Simulation summary

GGA-PBE predicts that the (11-20) surface of SrAgAs in P63/mmc (8.9 Å film) has an ionization potential of 3.66 eV.
GGA-PBEsol gives the (11-20) surface of HgMg3S2Se2 in P3m1 (10.4 Å film) an ionization potential of 5.90 eV.